Calculated properties

LAK on r2SCAN geometries run on P-4m2 phase of Si3Ge with indium substituted for 1.04% of its silicon atoms (3.8×10²⁰ dopants per cm³), ordered alloy, periodic array of neutral dopants, site beside 2 Si and 2 Ge, at the undoped r2SCAN lattice, site symmetry mm2, no spin-orbit coupling (remark: not checked against measurements; another form is close in energy, and other methods may prefer it) finished: shift on doping of the fourth-lowest level into which the valence band edge splits = 0.177 eV, spectral weight of the fourth-lowest level into which the valence band edge splits = 37 %